First-principles data

1. WN2 (space group P6422), (11-20) surface, 12.6 Å film: r2SCAN+D3(BJ) work function 5.32 eV
2. monoclinic HgPb2Br4 (space group No. 12), (001) face, 14.4 Å thick film: HSE12s calculated smallest direct gap 2.770 eV
3. Sc4PTeS2 (space group Imma): PET-MAD-S 1.6 (machine-learned potential) formation energy -1.73 eV/atom
4. cubic IrBiTe (space group No. 198), (001) face, 16.3 Å thick film: HSE12 calculated band gap 0.79 eV